Formula; System; Method; Remark; Result
cubic diamond (C); Cd at a substitutional site, charge -1, spin 1/2, about C3v symmetry; HSE06; -; "integrated spin density summed over all C sites 0.88 electrons; integrated spin density summed over all Cd sites 0.12 electrons"
4H-SiC; complex formed by an O interstitial and a Ga atom occupying a Si lattice site, 4H polytype, charge 0, spin 1/2, on the quasi-cubic site of Si, about Cs symmetry; DD-PBE0 on HSE06 geometries; -; "integrated spin density summed over all C sites 0.82 electrons; integrated spin density summed over all Ga sites 0.01 electrons; integrated spin density summed over all O sites 0.10 electrons; integrated spin density summed over all Si sites 0.07 electrons"
monoclinic HfO2; complex formed by a S atom occupying an O lattice site and a C atom occupying an O lattice site, charge -1, spin 1/2, on the O site with 4 Hf at a mean 2.20 Å and the O site with 3 Hf at a mean 2.08 Å, about C1 symmetry; DD-PBE0 on HSE06 geometries; this charge is never the stable one; "integrated spin density summed over all C sites 0.50 electrons; integrated spin density summed over all Hf sites 0.19 electrons; integrated spin density summed over all O sites 0.10 electrons; integrated spin density summed over all S sites 0.21 electrons"